Relaxed structures from a DFT study of interstitial O near the interface of amorphous SiO2 on amorphous InGaZnO4

They can include metastable forms and reference structures, such as a clean host or a free molecule. Learned potentials proposed many of the starting structures, and made any amorphous part.

A periodic cell (Ga20In20O151Si35Zn20), relaxed in r2SCAN:
246
Lattice="11 0 0 0 11 0 0 0 26.3236" pbc="T T T"
Si 9.32 10.094 0.101
O 4.748 10.308 0.073
O 7.627 9.992 0.171
O 9.773 0.567 0.425
O 6.723 1.913 0.406
O 1.551 7.497 0.521
Zn 8.838 2.154 0.622
O 4.64 3.777 0.572
Zn 0.469 5.798 0.581
Ga 6.28 0.179 0.724
O 2.155 2.533 0.719
O 2.092 10.455 0.809
In 5.418 5.817 0.941
O 9.567 6.035 1.004
O 6.682 7.47 1.153
O 10.002 9.055 1.173
In 8.666 7.575 1.94
Ga 0.907 8.749 1.907
Zn 3 3.907 1.974
In 1.885 1.039 2.187
O 9.032 3.26 2.174
O 1.069 4.768 2.201
O 6.049 10.824 2.485
O 4.295 5.444 2.676
Zn 4.598 9.427 2.672
O 2.675 8.496 2.83
Ga 10.67 3.665 2.856
O 5.99 2.898 3.144
O 10.924 7.517 3.097
O 0.713 10.287 3.145
O 0.445 2.068 3.317
O 3.501 10.961 3.321
O 3.151 2.541 3.404
Zn 7.848 2.559 3.496
Zn 3.656 7.035 3.725
O 8.156 8.584 3.687
Ga 5.556 4.558 3.791
Zn 7.404 10.334 3.844
O 7.009 5.693 3.912
Zn 0.789 5.947 3.907
In 5.02 1.261 3.996
Ga 2.235 9.888 4.15
O 8.547 0.874 4.217
O 5.113 8.279 4.215
O 10.291 4.62 4.452
In 10.631 0.653 4.639
Zn 6.815 7.468 4.849
In 9.955 8.226 4.82
O 2.4 6.233 4.938
Ga 2.518 2.251 5.131
O 6.163 10.946 5.259
O 1.728 0.594 5.403
O 4.754 4.644 5.437
In 8.352 4.998 5.419
O 7.279 3.189 5.543
O 2.639 9.084 5.714
O 10.445 9.925 5.794
O 4.207 1.908 5.913
O 8.593 7.013 5.898
Zn 5.017 9.394 5.92
O 1.757 3.671 6.004
O 0.212 7.083 6.136
Zn 10.835 3.718 6.237
Ga 3.09 4.976 6.249
In 7.924 1.272 6.331
O 10.117 1.911 6.284
Ga 1.94 7.573 6.495
Ga 5.565 3.541 6.749
O 6.17 7.976 6.851
O 9.469 4.811 7.285
In 1.994 10.56 7.276
O 3.148 6.464 7.398
Ga 10.001 6.675 7.51
O 6.122 1.881 7.581
O 6.559 4.928 7.638
O 4.232 10.183 7.552
O 8.022 10.559 7.575
Ga 4.504 1.002 7.673
Zn 9.94 9.95 7.676
O 3.874 3.961 7.756
Ga 7.471 8.786 7.884
Zn 5.3 6.523 7.976
O 1.631 8.661 8.198
O 2.782 1.317 8.347
Zn 10.446 1.775 8.304
O 9.21 8.183 8.298
O 8.527 2.25 8.374
O 0.304 0.045 8.463
Ga 7.922 4.038 8.603
Ga 2.557 3.11 8.699
O 0.697 3.3 8.824
O 0.369 6.199 8.776
Ga 6.926 1.359 9.284
In 2.272 6.997 9.398
O 4.431 7.577 9.425
Ga 10.79 4.707 9.649
O 6.841 8.937 9.62
O 5.12 0.673 9.655
In 4.801 9.587 9.689
O 8.948 4.911 9.89
O 6.76 3.171 9.963
Zn 0.979 9.645 9.964
O 3.359 3.104 10.444
O 7.784 0.53 10.694
O 3.269 5.743 10.737
O 2.909 10.101 10.716
O 6.232 5.809 10.753
Zn 5.212 3.908 10.919
In 8.429 9.474 10.851
O 10.379 10.219 10.89
In 3.245 1.101 10.976
O 1.4 8.03 11.132
Ga 4.755 6.783 11.186
Ga 7.973 5.71 11.306
O 9.873 2.407 11.356
O 0.45 4.953 11.362
Zn 2.303 4.314 11.588
In 7.859 2.411 11.693
O 8.977 7.208 11.686
Ga 10.671 0.808 11.798
O 1.358 1.533 11.935
O 4.762 8.482 12.019
O 5.859 2.254 12.306
In 0.17 6.898 12.369
Zn 10.315 3.883 12.603
O 8.02 4.362 12.605
In 2.706 8.922 12.729
O 7.62 9.402 12.78
O 4.975 4.492 12.875
O 3.652 1.111 13.092
O 4.461 5.852 13.137
O 9.944 0.059 13.417
Si 5.186 1.406 13.548
O 2.345 4.21 13.535
O 2.131 6.911 13.521
Ga 5.787 9.095 13.498
Zn 8.547 7.856 13.556
Zn 7.939 0.101 13.736
O 10.271 5.543 13.718
O 10.411 8.388 13.704
O 5.965 10.981 13.659
O 1.381 10.163 13.758
In 1.901 2.048 13.946
Si 2.995 5.629 14.012
O 8.2 2.041 14.092
O 10.839 2.689 14.095
Si 10.85 9.88 14.148
In 6.588 3.814 14.21
O 6.708 7.702 14.406
O 4.107 9.137 14.515
O 5.348 2.301 14.85
Si 9.511 2.502 14.989
Si 9.787 5.434 15.242
O 9.052 3.994 15.503
O 8.683 6.609 15.522
O 6.37 5.273 15.554
O 3.373 5.653 15.573
Si 7.027 6.7 15.657
O 10.381 10.014 15.712
O 2.136 2.002 15.925
Si 4.068 9.642 16.074
O 9.781 1.533 16.244
O 0.076 5.567 16.181
O 5.399 10.534 16.297
O 2.76 10.493 16.468
O 7.917 10.764 16.476
Si 9.524 10.987 16.67
O 4.426 3.705 17.045
Si 2.479 0.98 17.093
Si 3.599 5.074 17.07
O 6.628 7.392 17.055
O 4.194 8.42 17.118
Si 6.521 0.15 17.255
O 6.328 1.749 17.434
O 2.115 4.876 17.719
Si 0.604 5.451 17.689
Si 4.965 2.491 17.944
Si 5.244 7.474 17.899
O 3.785 1.387 17.987
O 4.468 6.068 18.016
O 1.262 0.92 18.16
O 9.936 10.73 18.201
O 0.579 6.961 18.285
O 10.591 4.513 18.537
O 6.48 10.495 18.738
Si 10.948 0.687 19.04
O 10.094 2.035 19.308
O 5.728 8.051 19.344
O 5.331 3.067 19.421
O 2.6 8.075 19.616
Si 1.147 7.365 19.73
Si 10.348 3.54 19.802
Si 5.864 9.58 19.911
O 4.334 9.942 20.333
O 0.349 0.023 20.446
O 3.123 4.027 20.45
O 0.16 8.395 20.49
O 1.306 6.013 20.59
O 0.663 3.489 20.729
Si 4.701 3.834 20.677
O 9.106 4.076 20.715
O 5.296 5.332 20.882
Si 3.335 8.796 20.876
Si 1.772 4.57 21.118
Si 0.621 9.712 21.332
O 6.714 9.754 21.266
O 2.183 9.536 21.735
O 4.061 7.63 21.751
O 4.945 2.983 22.029
Si 5.036 6.385 22.082
Si 8.813 3.948 22.301
O 6.495 6.956 22.431
O 7.522 3.024 22.556
O 1.93 4.728 22.71
O 10.818 9.832 22.706
O 8.913 8.033 22.849
Si 6.741 10.35 22.791
O 6.061 0.815 22.883
Si 6.09 2.414 23.01
O 10.15 3.404 23.022
O 8.546 5.401 23.03
O 8.322 10.597 23.104
Si 7.867 6.876 23.235
O 4.396 5.549 23.345
Si 9.434 9.475 23.412
Si 2.94 5.061 23.91
O 6.079 9.351 23.852
O 5.751 2.877 24.527
Si 10.572 3.433 24.591
O 2.388 6.347 24.742
O 0.745 2.347 24.816
O 2.982 3.693 24.789
O 7.597 6.926 24.842
O 9.704 9.429 24.995
O 2.999 0.929 25.127
O 2.836 9.092 25.083
O 10.914 4.927 25.176
O 9.14 3.171 25.348
Si 2.251 2.373 25.429
In 8.713 5.267 25.657
Si 2.762 7.585 25.724
In 6.206 8.456 25.658
Si 3.151 10.483 25.902
Si 5.939 3.225 26.095
O 4.316 7.302 26.213
O 6.872 4.563 26.303

A periodic cell (Ga20In20O151Si35Zn20), relaxed in r2SCAN:
246
Lattice="11 0 0 0 11 0 0 0 26.3236" pbc="T T T"
O 6.878 4.547 0.011
Si 9.317 10.079 0.112
O 4.75 10.295 0.069
O 7.623 9.965 0.174
O 9.759 0.553 0.442
O 6.721 1.891 0.4
O 1.546 7.477 0.518
Zn 8.84 2.153 0.618
O 4.639 3.75 0.576
Zn 0.444 5.784 0.604
Ga 6.285 0.156 0.732
O 2.162 2.505 0.736
O 2.1 10.43 0.814
In 5.398 5.801 0.928
O 9.536 6.029 0.993
O 6.627 7.481 1.16
O 9.998 9.04 1.186
In 8.622 7.575 1.896
Ga 0.934 8.717 1.906
Zn 3 3.879 1.986
In 1.909 1.001 2.206
O 9.053 3.228 2.198
O 1.066 4.729 2.205
O 6.076 10.777 2.495
O 4.311 5.401 2.681
Zn 4.643 9.366 2.699
O 2.737 8.451 2.828
Ga 10.699 3.603 2.878
O 10.987 7.463 3.079
O 0.757 10.239 3.142
O 6.016 2.83 3.155
O 0.461 2.007 3.337
O 3.532 10.927 3.321
O 3.154 2.538 3.455
Zn 7.875 2.471 3.492
O 8.174 8.537 3.679
Ga 5.567 4.498 3.775
Zn 3.687 6.99 3.752
O 7.029 5.611 3.914
Zn 0.816 5.898 3.926
Zn 7.426 10.28 3.866
In 5.055 1.197 4.009
O 8.582 0.808 4.236
Ga 2.272 9.835 4.151
O 5.163 8.212 4.254
O 10.378 4.51 4.519
In 10.664 0.595 4.671
In 9.981 8.16 4.777
O 2.45 6.12 4.941
Zn 6.855 7.389 4.872
Ga 2.587 2.206 5.186
O 6.186 10.883 5.285
O 1.782 0.554 5.4
O 4.788 4.562 5.442
In 8.404 4.912 5.388
O 7.312 3.109 5.56
O 2.708 8.999 5.698
O 8.626 6.928 5.833
O 10.617 9.812 5.751
O 4.294 1.886 5.929
Zn 5.049 9.311 5.968
O 0.237 6.977 6.077
O 10.118 1.841 6.326
O 1.888 3.55 6.299
Zn 10.883 3.63 6.337
Ga 3.192 4.972 6.293
In 7.939 1.207 6.365
Ga 1.94 7.514 6.505
Ga 5.659 3.474 6.716
O 6.238 7.936 6.926
O 9.467 4.747 7.294
In 2.05 10.469 7.251
O 3.114 6.403 7.438
Ga 10.044 6.593 7.472
O 8.226 10.475 7.461
O 6.173 1.822 7.639
O 6.621 4.871 7.623
Zn 10.091 9.77 7.629
O 4.285 10.145 7.586
Ga 4.542 0.964 7.69
O 4.024 3.89 7.896
Ga 7.537 8.819 7.888
O 1.583 8.594 8.14
O 2.775 1.257 8.216
O 9.23 8.074 8.244
Zn 5.589 6.615 8.287
Zn 10.377 1.619 8.353
Ga 2.4 3.028 8.436
O 0.361 10.969 8.424
O 8.513 2.209 8.501
Ga 7.975 4.016 8.603
O 0.415 6.113 8.737
O 0.562 3.219 8.766
In 2.306 6.978 9.396
Ga 6.857 1.472 9.453
O 4.339 7.669 9.496
O 6.887 9.123 9.601
O 5.066 0.729 9.711
Ga 10.802 4.664 9.662
Zn 4.847 4.101 9.808
In 4.805 9.625 9.772
O 8.953 4.925 9.929
O 6.643 3.317 9.972
Zn 0.948 9.691 9.996
O 3.132 3.053 10.236
O 6.295 6.157 10.232
O 3.535 5.559 10.571
O 2.87 10.138 10.745
Ga 8.027 6.264 10.832
O 10.35 10.477 10.788
O 7.679 0.726 10.937
In 8.443 9.661 10.904
In 3.137 1.145 10.961
O 1.416 8.036 11.063
O 0.552 5.012 11.319
Ga 4.836 6.727 11.296
O 9.191 7.59 11.273
O 9.746 2.615 11.44
Zn 2.385 4.293 11.524
Ga 10.569 0.988 11.826
In 7.715 2.721 11.85
O 1.277 1.661 11.961
O 4.78 8.47 12.054
In 0.141 6.963 12.309
O 5.704 2.575 12.438
Zn 10.591 3.902 12.641
O 7.569 5.976 12.634
In 2.71 8.948 12.718
O 7.554 9.367 12.787
O 3.599 1.102 13.038
O 7.652 4.571 13.044
O 4.562 5.709 13.097
O 9.886 0.053 13.349
O 2.176 6.888 13.379
Si 5.098 1.513 13.546
O 2.435 4.188 13.458
Zn 8.419 7.732 13.505
O 5.941 0.121 13.601
Zn 7.902 0.178 13.596
O 10.226 5.559 13.642
O 10.298 8.373 13.647
Ga 5.758 9.18 13.55
O 1.304 10.116 13.714
Si 3.096 5.648 13.892
In 1.904 2.057 13.984
O 8.199 2.09 13.994
O 10.842 2.677 14.121
In 5.806 4.197 14.111
Si 10.764 9.861 14.095
O 4.049 9.256 14.495
O 6.613 7.902 14.614
O 5.02 2.434 14.854
Si 9.449 2.541 14.958
Si 9.739 5.464 15.191
O 9.1 4.02 15.534
O 3.391 5.648 15.488
O 8.623 6.633 15.454
O 6.274 5.383 15.643
Si 6.986 6.786 15.731
O 10.3 10.012 15.657
O 2.09 2.029 15.961
O 0.025 5.693 16.131
Si 4.048 9.714 16.07
O 9.701 1.534 16.191
O 5.355 10.645 16.255
O 2.729 10.525 16.514
O 7.868 10.76 16.52
Si 9.474 10.996 16.636
Si 3.568 5.14 17.026
Si 2.462 1.019 17.132
O 4.397 3.773 17.066
O 4.256 8.476 17.076
O 6.689 7.388 17.203
Si 6.479 0.203 17.253
O 6.309 1.808 17.406
O 2.071 4.942 17.634
Si 0.558 5.514 17.634
Si 4.955 2.549 17.938
Si 5.243 7.517 17.925
O 3.779 1.442 17.998
O 4.397 6.146 17.994
O 1.265 0.969 18.217
O 9.947 10.752 18.153
O 0.555 7.001 18.287
O 10.567 4.553 18.49
O 6.38 10.552 18.737
Si 10.914 0.715 19.03
O 10.054 2.068 19.279
O 5.344 3.11 19.417
O 5.647 8.105 19.389
O 2.575 8.127 19.624
Si 1.133 7.389 19.73
Si 10.323 3.577 19.757
Si 5.806 9.638 19.931
O 0.27 0.034 20.443
O 3.105 4.008 20.429
O 4.29 10.003 20.393
O 0.131 8.397 20.504
O 1.329 6.035 20.582
O 0.638 3.517 20.684
Si 4.687 3.863 20.666
O 9.099 4.113 20.702
O 5.235 5.379 20.866
Si 3.294 8.838 20.9
Si 1.76 4.574 21.093
Si 0.57 9.731 21.329
O 6.695 9.803 21.265
O 2.13 9.573 21.747
O 4.016 7.669 21.78
O 4.952 3.024 22.024
Si 4.992 6.416 22.082
Si 8.812 3.962 22.287
O 6.461 6.964 22.431
O 7.531 3.024 22.541
O 1.917 4.701 22.692
O 10.77 9.85 22.705
Si 6.708 10.37 22.801
O 6.035 0.839 22.896
O 8.875 8.041 22.861
Si 6.09 2.438 23.002
O 10.149 3.422 23.016
O 8.522 5.405 23.036
O 8.283 10.603 23.147
Si 7.832 6.879 23.235
O 4.367 5.56 23.34
Si 9.401 9.48 23.427
O 6.032 9.362 23.845
Si 2.914 5.053 23.898
O 5.764 2.906 24.523
Si 10.565 3.429 24.588
O 2.349 6.343 24.719
O 0.735 2.343 24.831
O 2.963 3.695 24.797
O 7.557 6.919 24.845
O 9.701 9.417 25.005
O 2.992 0.92 25.134
O 2.831 9.081 25.08
O 10.9 4.92 25.185
O 9.129 3.159 25.338
Si 2.245 2.365 25.44
In 8.7 5.26 25.633
In 6.165 8.455 25.645
Si 2.744 7.568 25.706
Si 3.151 10.47 25.901
Si 5.944 3.212 26.099
O 4.297 7.27 26.185

A periodic cell (Ga20In20O151Si35Zn20, charge -1, net moment 1 μB), relaxed in r2SCAN:
246
Lattice="11 0 0 0 11 0 0 0 26.3236" pbc="T T T"
O 6.872 4.548 0.004
O 4.765 10.303 0.028
Si 9.32 10.067 0.108
O 7.628 9.96 0.171
O 9.765 0.551 0.377
O 6.729 1.89 0.412
O 1.546 7.495 0.531
Zn 8.853 2.139 0.628
O 4.637 3.749 0.573
Zn 0.457 5.797 0.592
Ga 6.286 0.153 0.718
O 2.164 2.513 0.731
O 2.131 10.457 0.818
In 5.39 5.79 0.949
O 9.556 6.043 0.984
O 6.641 7.452 1.153
O 9.995 9.052 1.201
In 8.632 7.569 1.907
Zn 2.975 3.877 2.019
Ga 0.933 8.721 1.952
O 9.012 3.288 2.149
In 1.906 1.015 2.22
O 1.056 4.745 2.192
O 6.05 10.774 2.471
O 4.274 5.411 2.685
Zn 4.595 9.383 2.713
Ga 10.664 3.632 2.843
O 2.699 8.477 2.863
O 5.979 2.88 3.117
O 10.949 7.468 3.087
O 0.744 10.253 3.145
O 0.37 2.001 3.232
O 3.524 10.928 3.347
O 3.09 2.516 3.457
Zn 7.847 2.549 3.473
O 8.139 8.549 3.654
Ga 5.546 4.532 3.792
Zn 3.643 7.005 3.759
Zn 7.432 10.308 3.834
O 7.016 5.642 3.876
Zn 0.798 5.905 3.92
In 5.054 1.22 3.962
O 8.552 0.865 4.183
O 5.129 8.217 4.242
Ga 2.235 9.902 4.228
O 10.335 4.558 4.469
In 10.646 0.634 4.638
In 9.933 8.161 4.782
Zn 6.814 7.404 4.853
O 2.404 6.169 4.952
O 6.188 10.894 5.242
Ga 2.594 2.178 5.253
O 1.747 0.533 5.394
In 8.388 4.97 5.392
O 7.304 3.175 5.499
O 4.776 4.667 5.46
O 10.424 9.87 5.709
O 4.367 1.974 5.839
O 8.548 6.983 5.847
O 2.639 9.017 5.752
Zn 5.037 9.32 5.924
O 0.164 6.987 6.102
O 1.853 3.617 6.172
In 7.933 1.244 6.307
O 10.101 1.916 6.254
Zn 10.889 3.698 6.28
Ga 3.147 4.991 6.301
Ga 1.874 7.521 6.51
Ga 5.642 3.522 6.687
O 6.179 7.92 6.931
O 9.477 4.799 7.281
In 2.079 10.461 7.442
O 6.196 1.875 7.545
O 3.012 6.399 7.462
Ga 10.019 6.641 7.544
O 4.319 10.175 7.503
O 8.112 10.543 7.515
Ga 4.566 0.999 7.623
O 6.627 4.907 7.608
Zn 10.006 9.85 7.597
O 2.768 1.403 7.827
Ga 7.482 8.836 7.843
O 4.005 3.904 7.92
O 1.466 8.549 8.151
Zn 10.391 1.7 8.273
O 9.187 8.143 8.268
O 0.262 0.02 8.395
O 8.53 2.25 8.419
Zn 5.67 6.603 8.371
Ga 2.434 3.007 8.549
Ga 7.978 4.038 8.574
O 0.603 3.262 8.77
O 0.335 6.18 8.85
Ga 6.878 1.462 9.34
In 2.274 6.979 9.418
O 5.089 0.77 9.57
O 4.336 7.621 9.589
O 6.793 9.043 9.556
Ga 10.793 4.658 9.692
In 4.723 9.652 9.694
Zn 4.841 3.951 9.826
O 6.657 3.282 9.908
O 8.958 4.874 9.927
O 2.666 10.398 9.85
Zn 0.878 9.643 9.979
O 3.162 2.854 10.309
O 6.297 6.035 10.348
O 3.434 5.429 10.495
O 7.735 0.721 10.791
In 8.334 9.65 10.778
O 10.294 10.291 10.851
In 3.23 0.914 11.121
Ga 7.937 5.847 11.184
Ga 4.75 6.538 11.231
O 1.497 8.066 11.188
O 0.563 4.96 11.349
O 9.836 2.515 11.45
Zn 2.381 4.145 11.538
O 8.976 7.296 11.627
Ga 10.588 0.859 11.811
In 7.779 2.669 11.771
O 4.379 9.911 11.909
O 1.321 1.416 12.03
In 0.145 6.904 12.348
O 5.789 2.462 12.39
O 4.775 7.873 12.486
O 7.632 4.655 12.555
Zn 10.617 3.839 12.671
O 7.48 9.536 12.662
O 4.475 5.434 13.033
In 2.758 8.759 12.96
O 3.662 1.198 13.178
O 9.94 0.028 13.41
Ga 5.691 9.338 13.441
O 2.317 4.06 13.482
O 2.144 6.735 13.468
Zn 8.455 7.998 13.451
Zn 7.941 0.208 13.636
Si 5.188 1.578 13.636
O 10.218 5.505 13.661
O 10.36 8.374 13.689
O 1.38 10.076 13.833
O 6.007 0.192 13.886
In 6.046 4.25 13.917
Si 3.068 5.463 13.918
In 1.879 1.952 14.043
O 8.247 2.107 13.978
O 10.868 2.665 14.19
Si 10.825 9.853 14.16
O 6.782 7.99 14.498
O 4.1 9.226 14.62
O 5.199 2.612 14.851
Si 9.456 2.541 14.984
Si 9.754 5.457 15.211
O 9.067 4.024 15.535
O 3.409 5.532 15.499
O 6.315 5.479 15.473
O 8.694 6.655 15.511
Si 7.054 6.861 15.645
O 10.343 10.008 15.716
O 2.149 2.004 16.022
O 0.066 5.624 16.136
O 9.688 1.535 16.229
Si 4.058 9.69 16.176
O 5.352 10.612 16.408
O 2.73 10.5 16.608
O 7.897 10.726 16.558
Si 9.495 10.992 16.673
Si 3.614 5.079 17.041
O 4.436 3.717 17.13
O 6.675 7.449 17.107
Si 2.489 1.004 17.206
O 4.209 8.447 17.184
Si 6.529 0.168 17.324
O 6.353 1.771 17.48
Si 0.597 5.483 17.639
O 2.115 4.928 17.676
Si 5.275 7.487 17.918
Si 4.995 2.505 18.002
O 4.478 6.089 17.977
O 3.808 1.408 18.081
O 9.969 10.752 18.193
O 1.285 0.984 18.288
O 0.573 6.979 18.278
O 10.6 4.532 18.505
O 6.487 10.516 18.81
Si 10.923 0.716 19.076
O 10.053 2.061 19.318
O 5.728 8.044 19.387
O 5.382 3.072 19.48
O 2.598 8.093 19.623
Si 1.149 7.371 19.721
Si 10.338 3.573 19.778
Si 5.869 9.572 19.952
O 3.119 3.994 20.446
O 4.342 9.946 20.376
O 0.262 0.032 20.493
O 0.157 8.392 20.492
O 1.331 6.019 20.578
O 0.651 3.506 20.708
Si 4.698 3.835 20.705
O 9.11 4.12 20.709
O 5.253 5.348 20.901
Si 3.321 8.81 20.89
Si 1.774 4.568 21.104
Si 0.594 9.712 21.342
O 6.728 9.735 21.302
O 2.164 9.567 21.727
O 4.027 7.642 21.782
O 4.936 2.997 22.067
Si 5.007 6.398 22.104
Si 8.813 3.953 22.291
O 6.473 6.955 22.441
O 7.527 3.016 22.531
O 1.931 4.722 22.698
O 10.814 9.793 22.732
Si 6.745 10.344 22.818
O 6.07 0.814 22.891
O 8.893 8.018 22.854
Si 6.1 2.414 23.017
O 10.148 3.406 23.016
O 8.524 5.391 23.039
O 8.324 10.583 23.149
Si 7.845 6.866 23.245
O 4.38 5.56 23.369
Si 9.428 9.446 23.436
Si 2.919 5.063 23.916
O 6.066 9.345 23.865
O 5.78 2.876 24.536
Si 10.567 3.425 24.589
O 2.352 6.354 24.732
O 0.743 2.344 24.821
O 2.966 3.7 24.798
O 7.574 6.911 24.85
O 9.706 9.368 25.015
O 2.998 0.929 25.117
O 2.829 9.089 25.081
O 10.905 4.917 25.177
O 9.133 3.154 25.338
Si 2.249 2.369 25.442
In 8.702 5.247 25.655
Si 2.744 7.582 25.723
In 6.173 8.441 25.666
Si 3.16 10.484 25.895
Si 5.947 3.208 26.112
O 4.295 7.277 26.203

A periodic cell (Ga20In20O151Si35Zn20, charge -1, net moment 1 μB), relaxed in r2SCAN:
246
Lattice="11 0 0 0 11 0 0 0 26.3236" pbc="T T T"
O 6.866 4.56 0.023
O 4.757 10.322 0.028
O 7.613 9.979 0.149
Si 9.306 10.075 0.088
O 9.755 0.555 0.374
O 6.71 1.903 0.409
O 1.531 7.506 0.53
Zn 8.842 2.145 0.619
O 4.622 3.778 0.577
Zn 0.459 5.792 0.57
Ga 6.276 0.167 0.732
O 2.159 2.525 0.717
O 2.127 10.461 0.825
In 5.393 5.818 0.959
O 9.559 6.053 0.975
O 6.646 7.478 1.15
O 9.981 9.057 1.183
In 8.638 7.562 1.926
Ga 0.909 8.722 1.939
Zn 2.994 3.893 1.995
O 9.037 3.285 2.14
In 1.945 1.028 2.207
O 1.076 4.764 2.176
O 6.066 10.764 2.486
O 4.298 5.418 2.698
Zn 4.644 9.37 2.744
Ga 10.684 3.646 2.833
O 2.716 8.464 2.841
O 5.971 2.842 3.128
O 10.931 7.51 3.114
O 0.429 2.026 3.238
O 0.743 10.245 3.164
O 3.141 2.509 3.419
O 3.55 10.924 3.364
Zn 7.855 2.573 3.465
O 8.124 8.52 3.673
Ga 5.565 4.508 3.793
Zn 3.66 6.999 3.779
Zn 7.477 10.303 3.816
O 7.02 5.636 3.912
Zn 0.802 5.94 3.902
O 8.564 0.877 4.129
In 5.088 1.196 4.055
Ga 2.27 9.852 4.171
O 5.129 8.22 4.298
O 10.333 4.605 4.428
In 10.647 0.628 4.593
In 9.912 8.213 4.826
Zn 6.824 7.39 4.911
O 2.407 6.161 4.953
Ga 2.573 2.178 5.163
O 6.272 10.865 5.28
O 1.732 0.531 5.402
O 4.784 4.569 5.447
In 8.37 4.939 5.445
O 7.325 3.122 5.475
O 2.582 9.008 5.728
O 10.066 9.997 5.769
O 4.24 1.814 5.935
O 8.577 6.954 5.886
Zn 5.109 9.317 6
O 1.849 3.575 6.105
O 0.163 7.118 6.131
O 10.174 1.934 6.178
Zn 10.916 3.733 6.194
In 8.002 1.213 6.28
Ga 3.146 4.942 6.286
Ga 1.886 7.522 6.545
Ga 5.638 3.476 6.75
O 6.227 7.904 6.972
O 9.565 4.782 7.255
In 2.123 10.526 7.298
O 6.21 1.822 7.528
O 2.848 6.294 7.488
Ga 9.994 6.662 7.532
O 4.261 10.133 7.537
O 6.74 4.823 7.578
Zn 9.98 9.962 7.726
Ga 4.628 0.918 7.777
O 4.019 3.939 7.804
O 7.927 10.651 7.828
Ga 7.465 8.814 7.97
Zn 10.589 1.8 8.199
O 9.218 8.224 8.242
O 1.632 8.664 8.228
O 0.389 0.07 8.349
O 8.683 2.157 8.286
O 2.893 1.3 8.435
Zn 5.749 6.347 8.447
Ga 2.598 3.11 8.627
Ga 8.057 3.908 8.594
O 0.757 3.332 8.792
O 0.315 6.255 8.839
Ga 7.172 1.107 9.183
O 4.388 7.551 9.229
In 2.26 6.995 9.441
O 5.266 0.548 9.64
Ga 10.809 4.707 9.659
O 6.875 8.77 9.723
O 6.901 2.972 9.815
O 8.968 4.905 9.862
In 4.888 9.479 9.961
Zn 1.059 9.639 9.967
O 3.377 3.188 10.401
O 6.151 5.633 10.378
Zn 5.281 3.77 10.455
O 10.413 10.235 10.716
O 7.868 0.431 10.772
O 3.502 5.996 10.829
O 2.974 10.105 10.758
In 8.536 9.337 10.907
In 3.258 1.136 10.963
O 1.417 8.034 11.142
O 9.884 2.421 11.254
O 0.554 4.961 11.338
Ga 7.919 5.774 11.289
O 9.126 7.249 11.44
Zn 2.439 4.459 11.559
Ga 10.654 0.807 11.673
In 7.84 2.354 11.687
Ga 5.139 6.579 11.773
O 1.361 1.46 11.881
O 5.739 2.512 12.094
O 4.805 8.462 12.065
In 0.129 6.911 12.337
Zn 10.311 3.877 12.531
O 8.043 4.282 12.472
O 6.833 6.525 12.691
In 2.719 8.832 12.749
O 7.563 9.386 12.78
O 3.667 1.304 13.068
O 4.493 5.482 13.204
O 9.978 0.005 13.263
Si 5.215 1.681 13.434
O 5.959 0.214 13.535
O 2.318 4.15 13.49
O 2.179 6.818 13.454
Zn 8.334 7.703 13.465
Zn 7.969 0.085 13.607
O 10.265 8.348 13.646
Ga 5.791 9.257 13.575
O 10.207 5.542 13.657
O 1.35 10.017 13.768
O 8.236 1.954 13.947
In 1.841 2.057 13.896
In 6.373 4.447 13.87
Si 3.041 5.538 13.991
O 10.808 2.711 14.056
Si 10.788 9.817 14.072
O 4.072 9.26 14.492
O 5.445 2.732 14.61
Si 9.434 2.512 14.896
O 6.683 8.214 14.878
Si 9.707 5.439 15.183
O 8.965 4.004 15.407
O 6.244 5.556 15.537
O 8.633 6.65 15.457
O 3.284 5.642 15.58
O 10.277 10.035 15.62
Si 7.012 6.914 15.784
O 2.179 1.942 15.868
Si 4.076 9.693 16.071
O 9.718 1.564 16.179
O 10.984 5.558 16.155
O 5.335 10.696 16.239
O 7.868 10.789 16.528
Si 9.475 0.019 16.609
O 2.741 10.448 16.577
Si 2.475 0.981 17.093
O 4.399 3.752 17.072
Si 3.546 5.106 17.076
O 4.35 8.451 17.061
Si 6.47 0.207 17.246
O 6.746 7.3 17.339
O 6.304 1.808 17.434
O 2.053 4.874 17.712
Si 0.543 5.453 17.651
O 3.768 1.424 17.994
Si 4.941 2.533 17.953
O 4.373 6.125 18.038
Si 5.262 7.472 17.965
O 9.955 10.752 18.125
O 1.249 1.006 18.154
O 0.545 6.965 18.255
O 10.533 4.532 18.527
O 6.351 10.522 18.719
Si 10.927 0.71 18.996
O 10.053 2.042 19.302
O 5.31 3.083 19.443
O 5.609 8.088 19.437
O 2.552 8.121 19.6
Si 1.112 7.376 19.697
Si 10.3 3.551 19.784
Si 5.775 9.636 19.931
O 0.317 0.014 20.395
O 4.257 10 20.395
O 3.08 4 20.464
O 0.103 8.384 20.464
O 1.306 6.033 20.568
O 0.611 3.518 20.719
Si 4.662 3.844 20.689
O 9.059 4.075 20.709
O 5.226 5.355 20.878
Si 3.271 8.818 20.884
Si 1.734 4.584 21.108
Si 0.552 9.711 21.297
O 6.665 9.826 21.262
O 2.101 9.526 21.746
O 3.989 7.648 21.764
O 4.923 3.008 22.049
Si 4.977 6.409 22.078
Si 8.78 3.944 22.294
O 6.444 6.962 22.42
O 7.503 3.003 22.558
O 1.886 4.75 22.703
O 10.728 9.854 22.657
O 8.857 8.03 22.841
Si 6.68 10.362 22.808
O 6.004 0.828 22.936
Si 6.062 2.429 23.03
O 10.123 3.411 23.014
O 8.495 5.395 23.021
Si 7.814 6.87 23.227
O 8.256 10.592 23.152
O 4.351 5.568 23.345
Si 9.38 9.469 23.41
O 6.012 9.332 23.834
Si 2.897 5.073 23.907
O 5.744 2.915 24.542
Si 10.548 3.435 24.583
O 2.345 6.356 24.748
O 0.723 2.353 24.818
O 2.951 3.702 24.779
O 7.546 6.914 24.835
O 9.694 9.394 24.985
O 2.977 0.932 25.111
O 2.819 9.097 25.086
O 10.89 4.929 25.163
O 9.116 3.17 25.338
Si 2.233 2.376 25.429
In 8.687 5.264 25.65
Si 2.738 7.591 25.728
In 6.164 8.459 25.652
Si 3.153 10.492 25.895
Si 5.93 3.227 26.118
O 4.289 7.294 26.21
